DFT results

* W-substitutional La in freestanding ML 2H-WS2: r²SCAN+rVV10 + SOC (remark: such values missed their lab check) ε(1-/2-) − Ev 1.68 eV, Ec − ε(1-/2-) 0.03 eV, (-1/-2) charge transition level relative to the vacuum level -4.04 eV
* monoclinic HfO2 in P21/c, Co on Hf's site: r²SCAN with HSE06 band edges (remark: less sure for a partly filled d or f shell; the host's gap may be too narrow; this method missed its lab check) ε(2-/3-) − Ev 5.36 eV, Ec − ε(2-/3-) 0.32 eV
* Mo-substitutional Ni in freestanding ML 2H-MoSe2: r²SCAN+rVV10 + SOC (remark: its spin or shape changed in this method; such values missed their lab check) ε(1+/0) − Ev 0.00 eV, Ec − ε(1+/0) 1.47 eV, (+1/0) charge transition level relative to the vacuum level -5.48 eV, ε(0/1-) − Ev 0.99 eV, Ec − ε(0/1-) 0.47 eV, (0/-1) charge transition level relative to the vacuum level -4.49 eV
* CuAu-I ordered InGaAs2 in P-4m2, tetragonal, Si–vacancy complex (SiIn–VGa), alloy with ordered site occupancies, energetically preferred defect structure taken separately for each charge: hybrid DFT (HSE06) (remark: not checked against measurements) ε(0/1-) − Ev 0.12 eV, pressure coefficient of the (0/-1) charge transition level with respect to the valence band edge -36 meV/GPa, pressure coefficient of the depth of the (0/-1) charge transition level below the conduction band edge 140 meV/GPa
* Pt-substitutional Os in freestanding ML 1T-PtSe2: r²SCAN+rVV10 + SOC (remark: such values missed their lab check) ε(1-/2-) − Ev 1.97 eV, Ec − ε(1-/2-) -0.57 eV, (-1/-2) charge transition level relative to the vacuum level -3.78 eV
* wurtzite GaN in P63mc, interstitial Ru: G₀W₀@r²SCAN + r²SCAN relaxation energies (remark: a lower state may be missing; less sure for a partly filled d or f shell; a charge may not be stable; an unsure finite-size correction; the host's gap may be too narrow; not converged with the cell's size; not checked against measurements) ε(3+/2+) − Ev 0.16 eV
* rhombohedral BaTiO3 in R3m, rhombohedral, interstitial Cl (Cl_{i}): hybrid DFT (HSE06) (remark: a lower state may be missing; the guest may have taken a host atom's site; the host's gap is unsure; this method missed its lab check) ε(1+/1-) − Ev 2.82 eV, Ec − ε(1+/1-) 1.47 eV
* substrate-free 1L-SnO with one adsorbed Sn atom: hybrid DFT (HSE06) (remark: such values missed their lab check) ε(1+/0) − Ev 1.73 eV, Ec − ε(1+/0) 2.26 eV, (+1/0) charge transition level relative to the vacuum level -4.37 eV, ε(0/1-) − Ev 2.94 eV, Ec − ε(0/1-) 1.06 eV, (0/-1) charge transition level relative to the vacuum level -3.16 eV